Computed values

According to r2SCAN+rVV10, orthorhombic C$_{5}$H$_{9}$AuBr$_{3}$N (space group Pnma) has a mean Bader basin volume (N) of 16.5 Å³, a mean Bader basin volume (H) of 7.2 Å³, a mean Bader basin volume (Au) of 20.7 Å³, a mean Bader basin volume (C) of 9.3 Å³ and a mean Bader basin volume (Br) of 37.5 Å³.
At the r2SCAN+rVV10 level, (O2)BiF6 (space group P-1) shows a mean Bader basin volume (Bi) of 11.6 Å³, a mean Bader basin volume (O) of 10.6 Å³ and a mean Bader basin volume (F) of 14.8 Å³.
According to DFT-r2SCAN, beta-K2SO4-type caesium selenate has a mean Bader basin volume (Cs) of 35.3 Å³, a mean Bader basin volume (Se) of 8.3 Å³ and a mean Bader basin volume (O) of 18.5 Å³.
At the r2SCAN+rVV10 level, C12H13BF2O4 (space group P-1) shows a mean Bader basin volume (C) of 9.4 Å³, a mean Bader basin volume (H) of 6.5 Å³, a mean Bader basin volume (B) of 1.1 Å³, a mean Bader basin volume (O) of 14.5 Å³ and a mean Bader basin volume (F) of 15.8 Å³.
According to r2SCAN+rVV10, triclinic C$_{14}$H$_{18}$N$_{2}$O$_{4}$S (space group P$\bar{1}$) has a mean Bader basin volume (C) of 9.4 Å³, a mean Bader basin volume (H) of 5.9 Å³, a mean Bader basin volume (O) of 16.6 Å³, a mean Bader basin volume (N) of 12.3 Å³ and a mean Bader basin volume (S) of 7.0 Å³.
According to DFT-r2SCAN, orthorhombic PdPt$_{2}$B (space group Imma) has a mean Bader basin volume (Pd) of 15.0 Å³, a mean Bader basin volume (Pt) of 16.7 Å³ and a mean Bader basin volume (B) of 5.8 Å³.
At the DFT-r2SCAN level, monoclinic Li$_{2}$ZrSe$_{3}$ (space group C2/m) shows a mean Bader basin volume (Li) of 3.9 Å³, a mean Bader basin volume (Zr) of 13.3 Å³ and a mean Bader basin volume (Se) of 34.5 Å³.
At the DFT-r2SCAN level, orthorhombic ordered TaW$_{0.75}$Mo$_{0.25}$ (space group Pmmm) shows a mean Bader basin volume (Ta) of 14.9 Å³, a mean Bader basin volume (W) of 19.0 Å³ and a mean Bader basin volume (Mo) of 17.5 Å³.
According to DFT-r2SCAN, YIr3Al2 (space group P6/mmm) has a mean Bader basin volume (Y) of 15.2 Å³, a mean Bader basin volume (Ir) of 25.1 Å³ and a mean Bader basin volume (Al) of 5.3 Å³.
According to r2SCAN+rVV10, orthorhombic C$_{4}$N$_{2}$S$_{2}$BrCl (space group Pnma) has a mean Bader basin volume (C) of 9.1 Å³, a mean Bader basin volume (N) of 18.2 Å³, a mean Bader basin volume (S) of 21.5 Å³, a mean Bader basin volume (Br) of 35.4 Å³ and a mean Bader basin volume (Cl) of 29.1 Å³.
At the DFT-r2SCAN level, monoclinic VMo$_{2}$S$_{4}$ (space group C2/m) shows a mean Bader basin volume (V) of 10.4 Å³, a mean Bader basin volume (Mo) of 12.8 Å³ and a mean Bader basin volume (S) of 19.9 Å³.
At the r2SCAN+rVV10 level, triclinic Cs$_{2}$Hg$_{3}$Sn$_{2}$S$_{8}$ (space group P$\bar{1}$) shows a mean Bader basin volume (Cs) of 38.2 Å³, a mean Bader basin volume (Hg) of 25.1 Å³, a mean Bader basin volume (Sn) of 17.9 Å³ and a mean Bader basin volume (S) of 31.0 Å³.